{"compound": "NbBr5 + SiCl4 → NbBr4Cl + SiBrCl3 ligand-exchange transition state in the gas phase", "system": "along the singlet reaction coordinate", "method": "ωB97X-D3(BJ)", "Si-Br distance (forming bond) [Å]": 2.46, "Si-Br Mayer bond order (forming bond)": 0.70}
{"compound": "the reactant complex of the gas-phase ligand exchange ScH2Br + SiH4 → ScH3 + SiH3Br", "system": "singlet", "method": "ωB97X-D3(BJ)", "Si-Br distance (bond that the reaction forms) [Å]": 4.62, "Si-Br Mayer bond order (bond that the reaction forms)": 0.00}
{"compound": "the transition state in the aqueous cleavage of the Si-Br bond of Si(SiH3)3-Br (a cluster model of silicon after a halogen's etch) by acid hydrolysis with H3O⁺", "system": "no further explicit waters, etchant at 1 mol/L, direct path with no adduct; at this point: Si-O forms, Si-Br breaks and H transfer", "method": "B3LYP-D4/C-PCM", "Si-Br distance (bond to the leaving group) [Å]": 3.334, "magnitude of the imaginary frequency [cm-1]": 208, "Si-O distance (forming bond) [Å]": 2.576, "angle between the forming bond and the bond to the leaving group [degrees]": 57}
{"compound": "the gas-phase protolysis SiBr2F2 + HF → SiBrF3 + HBr", "method": "ωB97X-D3(BJ)", "Si-Br distance (reacting bond in the first reactant) [Å]": 2.17, "Si-Br Mayer bond order (reacting bond in the first reactant)": 1.27, "Hirshfeld charge on the Si in the first reactant [e]": 0.45, "H-F distance (reacting bond in the second reactant) [Å]": 0.93, "H-F Mayer bond order (reacting bond in the second reactant)": 0.97}
{"compound": "the transition state of the gas-phase ligand exchange WBr5 + SiH(CH3)3 → WHBr4 + SiBr(CH3)3", "system": "doublet path", "method": "ωB97X-D3(BJ)", "Si-Br distance (forming bond) [Å]": 2.60, "Si-Br Mayer bond order (forming bond)": 0.53}